Computed values

We ran DFT (r2SCAN) on SmPd3S4 [No. 223] and found that its ωp is 2.35 eV, its rms Fermi velocity ⟨v_F²⟩^(1/2) is 2.85 ×10⁵ m/s and its ρλ is 29.2 ×10⁻¹⁶ Ω m².

We ran DFT (r2SCAN) on Co2TiSi [Fm-3m] and found that its ωp is 2.99 eV, its rms Fermi velocity ⟨v_F²⟩^(1/2) is 4.48 ×10⁵ m/s, its ρλ is 25.0 ×10⁻¹⁶ Ω m² and its spin polarisation of the current is 100 %.

We ran DFT (r2SCAN) on Co2PdTe4 [No. 227] and found that its ωp is 2.51 eV, its rms Fermi velocity ⟨v_F²⟩^(1/2) is 3.98 ×10⁵ m/s and its ρλ is 37.1 ×10⁻¹⁶ Ω m².

When Sr2AgIn7 [P-4m2] is calculated with DFT (r2SCAN), the ωp is 4.24 eV, the rms Fermi velocity ⟨v_F²⟩^(1/2) is 8.66 ×10⁵ m/s, the ρλ is 24.6 ×10⁻¹⁶ Ω m², the lowest plasma frequency ωp is 2.05 eV, the largest principal value of ωp is 4.98 eV and the ρλ along the most favorable axis is 18.1 ×10⁻¹⁶ Ω m².

When La10Sn3Sb3 [No. 189] is calculated with DFT (r2SCAN), the ωp is 1.88 eV, the rms Fermi velocity ⟨v_F²⟩^(1/2) is 2.71 ×10⁵ m/s, the ρλ is 46.6 ×10⁻¹⁶ Ω m², the lowest plasma frequency ωp is 1.61 eV, the largest principal value of ωp is 2.32 eV and the ρλ along the most favorable axis is 35.4 ×10⁻¹⁶ Ω m².

When Tl3Mn2ScSe6 [No. 12] is calculated with DFT (r2SCAN), the ωp is 2.01 eV, the rms Fermi velocity ⟨v_F²⟩^(1/2) is 3.10 ×10⁵ m/s, the ρλ is 43.5 ×10⁻¹⁶ Ω m², the lowest plasma frequency ωp is 1.60 eV, the largest principal value of ωp is 2.48 eV and the ρλ along the most favorable axis is 30.3 ×10⁻¹⁶ Ω m².

When Hf3TiC4 [Cmmm] is calculated with DFT (r2SCAN), the ωp is 3.46 eV, the rms Fermi velocity ⟨v_F²⟩^(1/2) is 6.85 ×10⁵ m/s, the ρλ is 29.2 ×10⁻¹⁶ Ω m², the lowest plasma frequency ωp is 3.33 eV, the largest principal value of ωp is 3.65 eV and the ρλ along the most favorable axis is 25.2 ×10⁻¹⁶ Ω m².

We ran DFT (r2SCAN) on Zr2TaPt [No. 123] and found that its ωp is 5.44 eV, its rms Fermi velocity ⟨v_F²⟩^(1/2) is 5.27 ×10⁵ m/s, its ρλ is 9.24 ×10⁻¹⁶ Ω m², its lowest plasma frequency ωp is 4.32 eV, its largest principal value of ωp is 5.92 eV and its ρλ along the most favorable axis is 8.00 ×10⁻¹⁶ Ω m².

When Ni5Ga [Cmmm] is calculated with DFT (r2SCAN), the ωp is 4.80 eV, the rms Fermi velocity ⟨v_F²⟩^(1/2) is 3.70 ×10⁵ m/s, the ρλ is 10.0 ×10⁻¹⁶ Ω m², the lowest plasma frequency ωp is 4.53 eV, the largest principal value of ωp is 5.11 eV and the ρλ along the most favorable axis is 9.10 ×10⁻¹⁶ Ω m².

We ran DFT (r2SCAN) on LaAg2Al4Si [P4/nmm] and found that its ωp is 4.10 eV, its rms Fermi velocity ⟨v_F²⟩^(1/2) is 7.16 ×10⁵ m/s, its ρλ is 23.2 ×10⁻¹⁶ Ω m², its lowest plasma frequency ωp is 2.67 eV, its largest principal value of ωp is 4.65 eV and its ρλ along the most favorable axis is 19.0 ×10⁻¹⁶ Ω m².

When Ba2NiCoN2 [No. 47] is calculated with DFT (r2SCAN), the ωp is 2.77 eV, the rms Fermi velocity ⟨v_F²⟩^(1/2) is 4.60 ×10⁵ m/s, the ρλ is 30.0 ×10⁻¹⁶ Ω m², the lowest plasma frequency ωp is 1.32 eV, the largest principal value of ωp is 4.41 eV and the ρλ along the most favorable axis is 11.9 ×10⁻¹⁶ Ω m².

When Y5BTe4 [No. 79] is calculated with r2SCAN+rVV10, the ωp is 3.23 eV, the rms Fermi velocity ⟨v_F²⟩^(1/2) is 5.30 ×10⁵ m/s, the ρλ is 25.4 ×10⁻¹⁶ Ω m², the lowest plasma frequency ωp is 2.96 eV, the largest principal value of ωp is 3.70 eV and the ρλ along the most favorable axis is 20.4 ×10⁻¹⁶ Ω m².